compound & system & method & remark & result \\
\hline
self-trapped holes (a peroxide at charge +2) in amorphous InGaZnO4 & on atoms within a few Å of an O site at the top of the valence band, originally bonded to Ga at 1.79 Å, Zn at 1.90 Å, Zn at 2.05 Å, Fermi level at the conduction band minimum, against the perfect film & DD-PBE0 & a learned potential made the glass; not checked against measurements, and a related check on crystals missed; one site in one model & defect formation energy, q = +2 4.01 eV \\
CH2 adsorbed on N-terminated ε-TaN(10-11) & - & rev-vdW-DF2 & this method missed its lab check & formation energy w.r.t. CH$_{4}$(g) + H$_{2}$(g) 0.02 eV \\
CH2C(O)CHC(C)O adsorbed on Ru(0001) & - & rev-vdW-DF2 & this method missed its lab check & ΔE$_{form}$ with CH$_{4}$, H$_{2}$O and H$_{2}$ gases as the energy reference 5.11 eV \\
a-InGaZnO (In:Ga:Zn = 2:1:1) with one O atom replaced by Cl & site: O, original coordination: 3 In (2.02, 2.06, 2.12 Å), Fermi level: CBM, reference states: ½Cl$_{2}$ and ½O$_{2}$ & r²SCAN & a learned potential made the glass; not checked against measurements; one site in one model & defect formation energy, q = +1 1.66 eV \\
Si-terminated IrSi(011) slab (axes b < a < c) carrying adsorbed Ir(CH$_{2}$CHCH$_{2}$)(CO) & - & optB88-vdW//rev-vdW-DF2 & the same calculation in rev-vdW-DF2 missed its lab check & reaction energy to form it from solid iridium and gaseous CH$_{4}$, H$_{2}$O and H$_{2}$ 3.30 eV \\
SiH$_{3}$SiH$_{2}$ adsorbed on Si-precovered Mo(110) with 10.7 Si atoms per nm² & supercell area of 1.12 nm² & optB88-vdW//rev-vdW-DF2 & the same calculation in rev-vdW-DF2 missed its lab check on clean surfaces & formation energy w.r.t. SiH$_{4}$(g) + H$_{2}$(g) -0.92 eV; change in adsorbate binding energy from the clean surface (positive = weakened, negative = strengthened) 1.18 eV \\
CC(O)O* on Ir(111) & - & r2SCAN+rVV10//rev-vdW-DF2 & the same calculation in rev-vdW-DF2 missed its lab check & ΔE$_{form}$ with CH$_{4}$, H$_{2}$O and H$_{2}$ gases as the energy reference 3.70 eV \\
SiHCl2 adsorbed on Ni/Si-terminated NiSi(111) precovered with 1.9 acac per nm² & 1.54 nm² cell, acac: acetylacetonate & r2SCAN+rVV10//rev-vdW-DF2 & the same calculation in rev-vdW-DF2 missed its lab check on clean surfaces & ΔE$_{form}$ with HCl, SiH$_{4}$ and H$_{2}$ gases as the energy reference -2.67 eV \\
oxygen interstitial defect in amorphous In-Ga-Zn oxide of metal composition In:Ga:Zn = 1:4:1 & at a site where it rests at charge 0 as a peroxide ion, with O bonded to Ga at 1.96 Å, In at 2.28 Å, and O bonded to Ga at 1.97 Å, Ga at 2.11 Å, Fermi level at the conduction band minimum, against ½O2 & HSE06 (relaxed in HSE06) & a learned potential made the glass; not checked against measurements, and a related check on crystals missed; one site in one model & defect formation energy, q = 0 0.77 eV; defect formation energy, q = -1 0.39 eV; defect formation energy, q = -2 -1.31 eV \\
N on O's site in amorphous In-Ga-Zn oxide (In:Ga:Zn = 10:1:1) & at an O site originally bonded to Ga at 1.87 Å, In at 2.19 Å, In at 2.31 Å, Fermi level at the conduction band minimum, against ½N2 and ½O2 & HISS & a learned potential made the glass; not checked against measurements, and a related check on crystals missed; a single hole may be bound too weakly; one site in one model & defect formation energy, q = 0 4.54 eV \\
Ti(cyclo[CCHCHCHCH])Cl3 adsorbed on Si/Ti-terminated Ti5Si3(0001) & - & rev-vdW-DF2 & this method missed its lab check; a bond is so stretched that an adsorbate may be little more than its pieces; the program warned about an electronic state & reaction energy to form it from solid titanium and gaseous CH$_{4}$, HCl and H$_{2}$ -2.40 eV \\
SiF$_{3}$* on Si-terminated TiSi$_{2}$(021) (C49 phase, cell with a < c < b) & - & RPBE//rev-vdW-DF2 & the same calculation in rev-vdW-DF2 missed its lab check & ΔE$_{form}$ with HF, SiH$_{4}$ and H$_{2}$ gases as the energy reference -3.62 eV \\
Rh(CO) adsorbed on Al/Rh-terminated RhAl(110) & - & rev-vdW-DF2 & this method missed its lab check & reaction energy to form it from solid rhodium and gaseous CH$_{4}$, H$_{2}$O and H$_{2}$ 1.74 eV \\
a-InGaZnO (In:Ga:Zn = 2:3:1) with one O atom replaced by N & on a fourfold O site with Ga (1.94, 2.06 Å) and In (2.23, 2.37 Å) neighbors in the pristine host, Fermi energy at the conduction band edge, with respect to ½N$_{2}$ and ½O$_{2}$ & HISS & a learned potential made the glass; not checked against measurements, and a related check on crystals missed; a single hole may be bound too weakly; one site in one model & defect formation energy, q = 0 4.83 eV \\
atomic Si adsorbed on Si-terminated tetragonal WSi2(112) & - & rev-vdW-DF2 & this method missed its lab check & formation energy w.r.t. SiH$_{4}$(g) + H$_{2}$(g) -0.16 eV \\
C* on Si-terminated TaSi$_{2}$(10$\bar{1}$2) (* = surface-bound atom) & - & optB88-vdW//rev-vdW-DF2 & the same calculation in rev-vdW-DF2 missed its lab check; the surface itself rearranges & formation energy w.r.t. CH$_{4}$(g) + H$_{2}$(g) 1.81 eV \\